Calculated properties

Task: estimate the DFT-PBE result for hexagonal Zr3Si3N8 (P-6) (on the lattice of Ge3Si3N8) (remark: doubtful).
Answer: hole mass (harmonic mean over directions) 0.689 m_e

Q: What does DFT (LDA) give for tetragonal Pb3ZrTi2O9 (P4mm) (-1% uniaxial strain along [001])?
A: The hole mass (harmonic mean over directions) is 0.483 m_e.

Q: What does DFT-PBEsol give for rhombohedral YAlO3 (yttrium orthoaluminate) (R-3c)?
A: The hole mass (harmonic mean over directions) is 0.906 m_e.

Q: What does revPBE give for orthorhombic CaSrHf2O6 (Amm2) (remark: doubtful)?
A: The hole mass (harmonic mean over directions) is 1.647 m_e.

Q: What does DFT (LDA) give for Ga5Al3N8 (Cm) (+2.4% biaxial strain in the (001) plane, other dimensions held)?
A: The hole mass (harmonic mean over directions) is 0.482 m_e.

Task: estimate the TPSS result for MgGeSi2O6 (R3).
Answer: hole mass (harmonic mean over directions) 1.248 m_e

Q: What does rev-vdW-DF2 give for rhombohedral Lu4Ti3O12 (R-3) (at 16 GPa)?
A: The hole mass (harmonic mean over directions) is 0.914 m_e.

Task: estimate the PBEsol+SOC result for Al3PAs2 (Imm2) (+2% uniaxial strain along [010], other dimensions held).
Answer: hole mass (harmonic mean over directions) 0.262 m_e

Q: What does GLLB-SC give for tetragonal Sr2ZnN2 (I4/mmm) (-1% biaxial strain in the (100) plane) (remark: doubtful)?
A: The hole mass (harmonic mean over directions) is 0.848 m_e.

Task: estimate the TPSS result for orthorhombic Ag2PbGeTe4 (Ama2) (-0.8% biaxial strain in the (001) plane).
Answer: hole mass (harmonic mean over directions) 0.193 m_e, energy relative to the unstrained cell 0.509 meV/atom and mean in-plane stress, positive in tension -0.312 GPa

Task: estimate the DFT-PBEsol result for spinel Y2CdSe4 (Fd-3m).
Answer: hole mass (harmonic mean over directions) 0.316 m_e

Task: estimate the DFT (r2SCAN) result for rhombohedral Mg2PCl (R3m) (remark: doubtful).
Answer: hole mass (harmonic mean over directions) 0.480 m_e